First-principles data

1. tetragonal Ga1 Zn2 Zr1(113) surface (space group No. 123): DFT (r2SCAN) workfunction 3.86 eV
2. beta-Zr (space group Im-3m), (100) surface: the study of adsorption in BEEF-vdW (on RPBE's structures) Bayesian error estimate σ for the adsorption energy of hydrogen (BEEF-vdW) 0.09 eV
3. tetragonal Pd8 Ta1 (space group No. 139): DFT (r2SCAN) cell volume per atom 15.0 Å^3/atom
4. trigonal Mg2 Mn2 O9 Ta2 (space group No. 165), gap: HSE06, wavelength: 589, thickness: 500: r2SCAN with independent particles and HSE06's gap, at long wavelengths static refractive index in the independent-particle approximation 2.00, independent-particle birefringence Δn in the long-wavelength limit 0.055
5. Zr2TlN MAX phase: DFT (r2SCAN) shear modulus G 75 GPa, Young's modulus E 190 GPa
6. monoclinic Al1 Rh1 Si1(010) surface (space group No. 11): DFT (r2SCAN) workfunction 4.86 eV
7. olivine LiMgAsO4(010) surface: r2SCAN+rVV10 (remark: about 0.9 eV less on a face of like energy) EA (semi-local DFT) 2.86 eV, ionization potential (semilocal DFT) 7.40 eV
8. Nb6Ni16Si7 (space group Fm-3m): DFT (r2SCAN) bulk elastic modulus 237 GPa
9. monoclinic Ga4 Mn3(101) surface (space group No. 12): DFT (r2SCAN) surface energy per unit area 1.14 J/m2
10. LiPdSb (space group P63/mmc): DFT (r2SCAN) cell volume per atom 17.8 Å^3/atom
11. BaV4O9 (space group P2/c), (100) surface: r2SCAN+U adsorption energy of H2O at a cation site -0.91 eV, adsorption energy of CO at a cation site -0.17 eV, E_ads(CO) − E_ads(H2O) on a metal or metalloid ion 0.74 eV
12. alpha-CoSn3: DFT (r2SCAN) bulk elastic modulus 51 GPa
13. orthorhombic potassium metatitanate (K2TiO3) (space group No. 62): r2SCAN+rVV10 crystallographic density Dx 2.69 g/cc, E_compound − E_competing phases 117 meV/atom, atomisation energy per atom 5.13 eV atom⁻¹; vs measured: K2TiO3 (orthorhombic, Cmcm): density 3.1 g/cm³ (298 K)
14. monoclinic Bi1 I1 Mg1 Se2 (space group No. 12), neutral vacancy on the bismuth sublattice (VBi): DFT (r2SCAN) change in total supercell magnetisation on introducing a vacancy 1 μ_B
15. anti-rutile dititanium nitride(110) surface: DFT (r2SCAN) (remark: on (110), next to Ti) r2SCAN final-state (FS) energy of H2 split into neighbouring adsorbates -2.34 eV
16. cubic In1 O1 Sc3(221) surface (space group No. 221): DFT (r2SCAN) workfunction 3.57 eV
17. orthorhombic zinc diphosphide (ZnP2) (space group No. 44): DFT (r2SCAN) crystallographic density Dx 3.73 g/cc, E_compound − E_competing phases 114 meV/atom, atomisation energy per atom 2.96 eV atom⁻¹, electronic DOS g(EF) 0.10 per eV per atom; vs measured: ZnP2 (phase not stated): density 3.51 g/cm³
18. Fe2O2(TeO3) (space group P21/c), (100) surface: r2SCAN+U E_vac − E_VBM 6.21 eV
19. orthorhombic In1 Se3 Y1 (space group No. 36): harmonic phonons in HSE06+D3 (as a correction to r2SCAN+rVV10's) wavenumber of the lowest-lying q = 0 optical phonon at the HSE06 level (negative for an unstable mode) 33 cm⁻¹, highest zone-centre mode wavenumber from HSE06 neglecting LO/TO splitting 245 cm⁻¹, HSE06-calculated lowest vibrational frequency among modes that double the unit cell (negative for an unstable mode) 11 cm⁻¹, HSE06 imaginary soft-mode frequency (most negative value, 0 if none) 0 cm⁻¹, maximum phonon frequency (HSE06) 270 cm⁻¹, first moment of the normalized HSE06 phonon DOS 139 cm⁻¹
20. tetragonal Li2 S4 Si1 Zn1 (space group No. 82): DFT (r2SCAN) bulk elastic modulus 49 GPa
21. rhombohedral Cu3 Mg2 Os1(01-15) surface (space group No. 166): DFT (r2SCAN) workfunction 4.15 eV
22. LaAu2In3 (space group C2/m): DFT (r2SCAN) enthalpy of formation -0.59 eV atom⁻¹
23. orthorhombic Cr1 Hf15 N8 (space group No. 44), isolated Cr impurity: DFT (r2SCAN) solution energy E_sol of the solute 1.90 eV, enthalpy of solution of the dopant at saturation 1.90 eV, solute misfit volume ΔV -5.4 Å^3, solute-vacancy binding energy 0.55 eV
24. tetragonal As4 Be2 Si1 Sn1(112) surface (space group No. 82): r2SCAN+rVV10 (remark: may be polar) surface energy per unit area 1.16 J/m2